First-principles data

When an O atom (bonded to 3 In and 1 Zn; 2.83 Å from the defect) at an O vacancy holding one H (charge +1; as H on metal; the missing O was bonded to 2 In and 2 Zn; nearest metals Zn at 2.0 Å, Zn at 2.0 Å, In at 2.1 Å, Zn at 3.2 Å and Ga at 3.3 Å) in melt-quenched amorphous InGaZnO4 (quench rate 270 K/ps) is calculated with HSE06 on r2SCAN geometries (remark: such values missed their lab check; a learned potential made the glass; includes a lasting rearrangement of the glass), the quadrupole coupling C_Q of ¹⁷O is 2.69 MHz.